DFT results

| Crystal | Space group | Case | Theory | Remark | Result |
|---|---|---|---|---|---|
| NbPd<sub>2</sub>Al<sub>3</sub> | No. 123 | Hf<sub>Nb</sub> center, 1/4 substitution | HSE06 hybrid DFT | doubtful: it includes the strain energy of another functional's geometry | substitution energy E<sub>sub</sub> -0.13 eV |
| Y<sub>2</sub>Pt<sub>4</sub>Ge<sub>3</sub>Si | No. 115 | Si<sub>Pt</sub> (q = 0) center (site 2 of 3), 30-site supercell | DFT (PBEsol) | - | D(E) averaged from about 0.4 eV below to about 0.4 eV above E<sub>F</sub> 0.381 states/eV per atom |
| TiMnRhGe | No. 216 | (110) slab, 6.3 Å thick film | PET-OMat-S (machine-learned potential) | - | specific surface energy 1.77 J/m2 |
| Zr<sub>2</sub>Co<sub>2</sub>Au | No. 127 | (100) slab, 6.9 Å thick film | DFT (PBEsol) | - | specific surface energy 2.15 J/m2 |